DFT results

formula; symmetry; case; theory; surface formation energy [J/m2]
Pt₂Sr₂Ge; #43; (010) surface plane, terminated by a half-occupied layer of Ge, with Sr beneath; DFT-r2SCAN; 0.87